First-principles data

crystal & symmetry & system & theory & N(E) within ~0.4 eV of E$_F$ [states/eV per atom] \\
\hline
Ca9Mg9Pd16Au2Si18 & P1 & middle pair & r2SCAN meta-GGA & 0.389 \\
Ti$_4$GaC$_2$ & No. 63 & neutral Ga on the Ti site (14-fold site), supercell size: 42 atoms & DFT-LDA & 0.534 \\